Calculated properties

| Crystal | Space group | Case | Theory | Remark | Result |
|---|---|---|---|---|---|
| hydroxylated (-111) surface of monoclinic HfO2 with 2.3 terminal OH/nm² and 2.3 bridging OH/nm² | - | band of the Ti-Cl stretch of Cl bonded to Ti (mixed with the antisymmetric Hf-O stretch of O bonded to three Hf and Ti; antisymmetric Hf-O stretch of OH bonded to two Hf; one mode per cell) at the reacting site after the step O-H* + TiCl4 → O-TiCl3* + HCl, cell area 1.3 nm² | DFT-PBEsol | not checked against measurements; the product may have lower forms; less sure, as it couples to atoms that were held | IR intensity per cell with the field normal to the surface 35 km/mol |
| InGaZnO4 | P2/m, #10 | vacancy-Ga pair (VZn–GaZn), cation-ordered structure, total magnetic moment 1 μB for q = 0 and 0 μB for q = -1 | DD-r2SCAN | one charge is never the lowest (negative U); such values missed their lab check | reorganization energy in charge state 0, from the optimized geometry of charge state -1 1.08 eV; Huang-Rhys parameter for charge state 0, from the relaxed geometry of charge state -1 31; effective phonon energy ħΩ in charge state 0, along the 0/-1 configuration coordinate 30 meV; reorganization energy in charge state -1, from the optimized geometry of charge state 0 1.23 eV; Huang-Rhys parameter for charge state -1, from the relaxed geometry of charge state 0 32; effective phonon energy ħΩ in charge state -1, along the 0/-1 configuration coordinate 34 meV |
| Ga_Si in TiSi(210) (top surface layer, Si/Ti-terminated) | - | in the b < c < a setting | BEEF-vdW on rescaled rev-vdW-DF2 geometries | the same calculation in rev-vdW-DF2 missed its lab check on pure metals | substitution energy of Ga for Si (Ga referenced to gas-phase GaH3 minus 3/2 H2, Si to solid Si) -0.82 eV; solute segregation energy (zero at the corresponding site 5.0 Å deep, negative where this site is more stable) -0.17 eV |
| IrO2 | P4_2/mnm, #136 | Sn dissolved, element-rich limits at μ_i = μ_i(pure element) or where a vacancy formation energy reaches zero, other compounds neglected | DFT-r2SCAN | this method missed its lab check; this route is in doubt | activation energy for Ir-vacancy-mediated diffusion at equilibrium under Ir-rich conditions, referenced to the most stable site 8.80 eV; equilibrium activation energy for diffusion by the Ir vacancy mechanism, relative to its most stable site (O-rich limit) 5.95 eV |
| aqueous cleavage of the Ge-Ge bond of Ge(OH)-Ge at a corner of a ten-atom cage cut from germanium and capped with H, as on a (111) face (a cluster model of germanium) by water | - | 3 additional explicit water molecules, pure water, associative mechanism | ωB97M-V/C-PCM//B3LYP-D4 | this method missed its lab check; in ωB97M-V/SMD it lies below a neighboring minimum, so is no barrier from that side | Gibbs free energy of the first transition state (Ge-O bond formation and 2 H transfers) relative to the separated reactants at 25 °C 130.9 kJ mol⁻¹; ΔG(TS3, H transfer) vs. separated reactants at 25 °C 135.7 kJ mol⁻¹; relative Gibbs energy of TS4 (hydrogen transfer, 25 °C, separated reactants taken as zero) 146.8 kJ mol⁻¹ |
| three-step thermal ALD of Ni2Al3 with NiCl2, AlCl3 and H2 pulses, in that order, on Al-terminated Ni2Al3(10-11) | - | doses: 10 Pa for 2 s then 100 Pa for 10 s then 100 Pa for 10 s, with 5 s purges | a mean-field microkinetic model on rev-vdW-DF2 (worse than guessing on published processes) | this model missed its lab check; growth may be false or begin too cold, as the functionals may put it too far downhill; growth from the precursor alone may be false; by-products leave only because the model's crowding weakens their binding; unlimited, CVD-like growth from an endless supply of gas, off the film's composition, with solid NiCl2 favoured; growth may be false, as a reactant would probably just condense | net growth per cycle (GPC) of Al at 200 °C 0.00 atoms/nm²; net growth per cycle (GPC) of Ni at 200 °C 0.32 atoms/nm² |
| ScN | Fm-3m, #225 | stretched along [110], otherwise unconstrained | DFT-r2SCAN | - | Sc-N bond length (most elongated bond of this type) under a tensile strain of 0% 2.249 angstrom; Sc-N bond length (most elongated bond of this type) under a tensile strain of 1% 2.259 angstrom; Sc-N bond length (most elongated bond of this type) under a tensile strain of 2.5% 2.274 angstrom; Sc-N bond length (most elongated bond of this type) under a tensile strain of 5% 2.301 angstrom |
| Ta2C | P-3m1, #164 | C-site Ge (GeC) | RPBE on r2SCAN geometries | not checked against measurements | solution energy of Ge relative to bulk Ge and diamond 4.99 eV |
| amorphous InGaO_x (In/Ga = 1/5) | - | O atom (bonded to 1 In and 2 Ga; 3.17 Å from the defect) at an O vacancy holding two H (charge 0; as two H on metals; the missing O was bonded to 1 In and 2 Ga; nearest metals Ga at 2.0 Å, In at 2.0 Å, Ga at 2.4 Å, Ga at 3.0 Å and Ga at 3.2 Å) | LAK on r2SCAN geometries | such values missed their lab check; a learned potential made the glass | C_Q(¹⁷O) 2.88 MHz |
| gas-phase dissociative electron attachment e⁻ + InBr3(NHMe2) → InBr2(NHMe2) + Br⁻ | - | - | CCSD(T)//ωB97X-D3(BJ) | not checked against measurements | thermochemical onset at 0 K 0.28 eV |
| P at the Σ5 symmetric tilt grain boundary with [001] tilt axis and (310) GB plane in bcc W | - | W substitutional site, 1.2 Å off the boundary plane, 1 solute/0.79 nm² | DFT-r2SCAN | this method missed its lab check | solute segregation energy, referenced to a substitutional site in bulk W (negative values favour segregation) -1.87 eV |
| amorphous Ga-Zn oxide (Ga:Zn = 2:1) | - | O atom (bonded to 2 Ga and 1 Zn; 2.98 Å from the defect) at an O vacancy (charge +2; the missing O was bonded to 2 Ga and 1 Zn; nearest metals Zn at 2.4 Å, Ga at 2.5 Å, Ga at 2.8 Å, Ga at 2.9 Å and Zn at 3.3 Å) | HSE06 on r2SCAN geometries | such values missed their lab check; a learned potential made the glass | C_Q(¹⁷O) 4.54 MHz |
| first transition state in the aqueous cleavage of the Si-H bond of Si(OSiH3)(SiH3)2-H (a cluster model of silicon's native oxide) by water (helped by H3PO4) | - | 3 further explicit waters, etchant at 1 mol/L, associative path; at this point: Si-O forms | B3LYP-D4/C-PCM | - | Si–H distance to the leaving group 1.521 angstrom; magnitude of the imaginary frequency ν‡ 86 1/cm; incipient Si–O bond length 1.922 angstrom; angle between the incoming and leaving groups at the reaction center 82 deg |
| In-Ga-Zn oxide (amorphous, 1:2:1 metal atomic ratio) | - | Ga atom (bonded to 4 O; 2.88 Å from the defect) at an O vacancy holding one H (charge +1; as H on metal; the missing O was bonded to 2 Ga and 1 Zn; nearest metals Ga at 1.7 Å, Zn at 2.2 Å, Ga at 2.9 Å, Ga at 3.0 Å and Zn at 3.3 Å) | LAK on r2SCAN geometries | such values missed their lab check; a learned potential made the glass; includes a lasting rearrangement of the glass | quadrupole interaction constant C_Q of the ⁷¹Ga nucleus -15.7 MHz |
| reaction Ti(CH3)2Cp2* → Ti(cyclo[CCHCHCHCH])(CH3)2(Cp)* + H* on Si-terminated C54-TiSi2(111) precovered with 13.2 H per nm² | - | surface cell area 1.82 nm² | r2SCAN+rVV10//rev-vdW-DF2 | the same calculation in rev-vdW-DF2 missed its lab check on clean surfaces' barriers; the layer has a lower arrangement that the search missed; the surface itself rearranges; counts from the reactant's rearranged layer; the top may be too high, as its layer is in a higher form than the reactant's; the search may have missed a lower arrangement of the layer; may include a further rebuilding of the surface | apparent activation energy relative to the gas-phase reactant 1.10 eV; ΔΔE_TS (covered − clean, each vs. gas phase) 0.70 eV |
| RhCl(CO)2 adsorbed on Rh(211) precovered with 10.3 B per nm² | - | 1.07 nm² cell | rev-vdW-DF2 | this method missed its lab check on clean surfaces; it may split as it lands; an adsorbed state may be short-lived | change in E_ads with respect to the pristine surface (positive = less strongly bound) 0.34 eV |